formula, space group, theory, result
Sc2MgRh4In, P4/mmm, DFT-r2SCAN, λ 0.12; Σλ_ν/λ for the three lowest phonon branches (ν = 1–3) 21 %; critical temperature for superconductivity 0.00 K; anisotropic superconducting transition temperature 0.00 K; phonon-enhanced Sommerfeld coefficient 6.8 mJ/(K² mol of formula units); N(EF) for both spins 0.32 per eV per atom
La2Au3GaAl4, P-4m2, PBEsol with spin–orbit coupling, λ 0.38; Σλ_ν/λ for the three lowest phonon branches (ν = 1–3) 27 %; critical temperature for superconductivity 0.13 K; anisotropic superconducting transition temperature 0.13 K; Tc^McMillan 0.16 K; Allen–Dynes Tc 0.16 K
NbNiB, Cmcm, DFT-r2SCAN, λ 0.30; Σλ_ν/λ for the three lowest phonon branches (ν = 1–3) 45 %; critical temperature for superconductivity 0.00 K; anisotropic superconducting transition temperature 0.00 K; phonon-enhanced Sommerfeld coefficient 3.7 mJ/(K² mol of formula units); N(EF) for both spins 0.40 per eV per atom
L12 MnPt3, Pm-3m, DFT-PBEsol, spin-resolved e-ph coupling parameter λ (minority spin) 0.33; λtr (minority spin) 0.35